CuSiP2 [I-42d, #122]
functional: DFT-PBEsol
frequency of the lowest Γ-point optical mode (negative values denote imaginary frequencies): 97.18 cm^-1

Nb5Mo3 [P4/mmm, #123], at p = 3 GPa
functional: DFT-PBEsol
electronic density of states near the Fermi level (within about 0.2 eV): 0.708 states/eV per atom

Mg2YFe2 [I4/mmm, #139]
functional: LAK
atomic volume: 20.7 A^3/atom

La2PtRhP2 [P-6m2, #187]
functional: hybrid DFT (HSE06)
electronic density of states near the Fermi level (within about 0.2 eV): 0.213 states/eV per atom

Mg6Se5S [P-62m]
functional: DFT-PBEsol
CBM effective mass: 0.25 mₑ

SrCu2O2 [I41/amd, #141], biaxially strained by +0.5% in the (001) plane
functional: DFT (r2SCAN)
relative change in the (001) interplanar spacing: -0.329 %

ZrPdAg2 [I4/mmm, #139]
functional: BEEF-vdW
atomic volume: 18.3 A^3/atom

CaLaPd [Cmcm, #63]
functional: DFT (r2SCAN)
electronic density of states near the Fermi level (within about 0.2 eV): 0.816 states/eV per atom

PbSiC [Cm, #8]
functional: DFT-PBEsol
atomic volume: 21.6 A^3/atom

K2PtSe2 [Immm, #71]
functional: DFT (r2SCAN)
static ε_r: 9.0

LaSeO [I4/mmm, #139]
functional: DFT-PBEsol
remark: doubtful
static ε_r: 14.2

Hg3Ga3TeSe2I3 [P31m, #157]
functional: r2SCAN+D3(BJ)
hole effective mass m_h* harmonically averaged over directions: 0.332 mₑ
ω_max(Γ) of the simulation cell: 260.7 cm^-1
formation energy referenced to the P3m1 phases of HgGaTeI and HgGaSeI: -0.708 meV per atom

Ge3As4 [Fd-3m, #227]
functional: LAK
formation energy per atom: 0.34 eV atom⁻¹

Y2ScInN4 [Cmmm, #65]
functional: DFT-PBEsol
calculated lowest direct bandgap: 0.758 eV

TiTa2W3 [P4/mmm, #123]
functional: DFT-PBEsol
calculated bandgap: 0.00 eV

Ta5Pt3 [Cmmm, #65]
functional: DFT-PBEsol
bulk modulus K: 250 GPa

In2AlGaB2P6 [P1, #1]
functional: DFT-PBEsol
remark: doubtful
static ε_r: 13.2

Sc3AlO [Pmmm, #47]
functional: DFT (r2SCAN)
theoretical density: 3.446 g/cm³
average nearest-neighbor distance ⟨d_NN⟩: 2.365 Å
a-axis lattice constant: 3.276 Å
unit-cell parameter b: 4.248 Å
unit-cell parameter c: 6.159 Å
mean Al-site bond distance (CN = 12): 3.121 Å

Al5P3Sb2 [R3m]
functional: optB88-vdW
CBM effective mass: 0.17 mₑ

K2CsSbO4 [I-4, #82]
functional: r2SCAN+D3(BJ)
CBM effective mass: 0.48 mₑ

Mo2Al3 [C2/m, #12]
functional: hybrid DFT (HSE06)
θ_D from the mean sound velocity: 521.2 K

ScMnAsO [P4/nmm, #129], biaxially strained by -0.5% in the (001) plane
functional: PBEsol+SOC
electronic density of states near the Fermi level (within about 0.2 eV): 0.474 states/eV per atom
highest spin moment of any atom: 1.931 μB
largest magnitude of the atomic orbital moment μ_L: 0.031 μB

PtCd [P4/nmm, #129]
functional: PET-MAD-S 1.6 (machine-learned potential)
atomic volume: 17.7 A^3/atom

CsAu2RhCl6 [R-3]
functional: DD-RSH-CAM
calculated lowest direct bandgap: 4.131 eV

ZnB2O4 [C2/c, #15]
functional: hybrid DFT (HSE06)
atomic volume: 8.3 A^3/atom

TaFe4Pd [F-43m, #216]
functional: rev-vdW-DF2
atomic volume: 12.5 A^3/atom

LiAl2NbO6 [R3, #146]
functional: r2SCAN+D3(BJ)-ATM
remark: doubtful: it includes the strain energy of another functional's geometry
formation energy per atom: -2.99 eV atom⁻¹

Mg4Cu3Ga [P4/mmm, #123]
functional: rVV10
electronic density of states near the Fermi level (within about 0.2 eV): 0.301 states/eV per atom

PdAg [P-6m2, #187]
functional: DFT-PBEsol
electronic density of states near the Fermi level (within about 0.2 eV): 0.477 states/eV per atom
⟨v_F⟩: 6.835 10⁵ m/s
Drude plasma energy ħω_p averaged over directions: 6.462 eV
ab-plane unscreened plasma frequency: 6.713 eV
c-axis Drude plasma frequency: 5.926 eV
ρ_0λ averaged over transport directions: 8.646 10⁻¹⁶ Ω m²

Nb2Os [P-3m1, #164]
functional: hybrid DFT (HSE06)
atomic volume: 16.3 A^3/atom

Ag5Sn [R32]
functional: DFT (r2SCAN)
phonon-induced electrical resistivity parallel to the basal plane at 300 K: 11.31 μΩ-cm
e-ph resistivity at 300 K (I ∥ c): 9.903 μΩ-cm
electron-phonon coupling parameter: 0.366
300 K electron mean free path: 13.06 nm

YCuNiB2C [I-4m2]
functional: HSE12s
electronic density of states near the Fermi level (within about 0.2 eV): 0.358 states/eV per atom